Calculated properties

NiSn(PO$_4$)$_2$ [P2$_1$/m] was studied in r²SCAN+U, where its 3p orbital population per P atom (occupied states) equals 1.1, its normalized first moment of the occupied P 3p projected density of states about the VBM equals -5.31 eV, its 2p orbital population per O atom (occupied states) equals 5.0 and its normalized first moment of the occupied O 2p projected density of states about the VBM equals -3.16 eV.